First-principles data

a single Pd adatom on W(100) by transition-state theory on RPBE with r2SCAN+rVV10's prefactor (remark: the same calculation in r2SCAN+rVV10 missed its lab check on barriers) -> rate per path of hopping in the easiest direction (25 °C) 130 s⁻¹, rate per path of hopping in the easiest direction (100 °C) 14000 s⁻¹, rate per path of hopping in the easiest direction (250 °C) 3.1e+06 s⁻¹, rate per path of hopping in the easiest direction (400 °C) 6e+07 s⁻¹
single Mn adatom on 1.5% biaxially tensile-strained Pt(111) by transition-state theory on RPBE with PBEsol's prefactor (remark: not checked against measurements) -> rate per path of hopping in the easiest direction (25 °C) 1.3e+10 s⁻¹, rate per path of hopping in the easiest direction (100 °C) 3.8e+10 s⁻¹, rate per path of hopping in the easiest direction (250 °C) 1.3e+11 s⁻¹
single Au adatom on 1.5% biaxially tensile-strained Cu(110) by transition-state theory on RPBE with r2SCAN+rVV10's prefactor (remark: not checked against measurements) -> rate per path of hopping in the easiest direction (25 °C) 4.5e+06 s⁻¹, rate per path of hopping in the easiest direction (100 °C) 5.7e+07 s⁻¹, rate per path of hopping in the easiest direction (250 °C) 1e+09 s⁻¹, rate per path of hopping in the easiest direction (400 °C) 5.2e+09 s⁻¹
single W adatom on the Ru(0001) surface whose outermost layer is one-quarter Cu by transition-state theory on PBEsol with r2SCAN+rVV10's prefactor (remark: not checked against measurements; the added element's arrangement is assumed) -> rate per path of hopping in the easiest direction (25 °C) 2.9e-12 s⁻¹, rate per path of hopping in the easiest direction (100 °C) 1.9e-07 s⁻¹, rate per path of hopping in the easiest direction (250 °C) 0.059 s⁻¹, rate per path of hopping in the easiest direction (400 °C) 66 s⁻¹